Calculated properties

formula, system, method, remark, activation barrier (from the adsorbed state) [eV], transition-state energy (relative to the separated reactants) [eV], reverse barrier [eV]
"Si(100)-(2×1), with one H on each dimer atom", "etch step (*O)2(*SiH)SiF + HF(g) → (*O)2SiF2 + *SiH2 (HF breaking the Si-Si dimer bond; O inserted in two of its back bonds), 1.18 nm² cell", HSE06-D3(BJ)//r²SCAN+rVV10, r2SCAN+rVV10 missed its lab check on barriers, 1.73, 1.50, 3.27